Computed values

r²SCAN gives Zr2MoO4(PO4)2 in Pbcn an elastic tensor component C11 of 84.0 GPa, an elastic tensor component C12 of 30.8 GPa, an elastic tensor component C13 of 32.8 GPa, an elastic tensor component C22 of 137 GPa, an elastic tensor component C23 of 73.2 GPa and an elastic tensor component C33 of 146 GPa.

r²SCAN gives Sc3Zr4Ti in No. 25 an elastic tensor component C44 of 38.1 GPa, an elastic tensor component C55 of 37.4 GPa and an elastic tensor component C66 of 42.4 GPa.

r²SCAN gives SrLaC4 in No. 12 an elastic tensor component C11 of 169 GPa, an elastic tensor component C12 of 27.7 GPa, an elastic tensor component C13 of 75.3 GPa, an elastic tensor component C22 of 123 GPa, an elastic tensor component C23 of 39.3 GPa and an elastic tensor component C33 of 99.5 GPa.

r2SCAN+U gives beta-NiC2O4 an elastic tensor component C11 of 321 GPa, an elastic tensor component C12 of 35.6 GPa, an elastic tensor component C13 of 52.9 GPa, an elastic tensor component C22 of 68.3 GPa, an elastic tensor component C23 of 39.1 GPa and an elastic tensor component C33 of 93.3 GPa.

r2SCAN+rVV10 predicts that AuPSe4 in No. 2 has an elastic tensor component C45 of -12.1 GPa, an elastic tensor component C46 of -9.1 GPa and an elastic tensor component C56 of 10.6 GPa.

r2SCAN+rVV10 predicts that ThSe3 in P21/m has an elastic tensor component C46 of 0.7 GPa.

r²SCAN gives Fe6AlSi5 in No. 71 an elastic tensor component C11 of 488 GPa, an elastic tensor component C12 of 149 GPa, an elastic tensor component C13 of 167 GPa, an elastic tensor component C22 of 502 GPa, an elastic tensor component C23 of 150 GPa and an elastic tensor component C33 of 488 GPa.

r²SCAN predicts that Y2Rh3Si5 in No. 15 has an elastic tensor component C11 of 240 GPa, an elastic tensor component C12 of 142 GPa, an elastic tensor component C13 of 102 GPa, an elastic tensor component C22 of 247 GPa, an elastic tensor component C23 of 106 GPa and an elastic tensor component C33 of 234 GPa.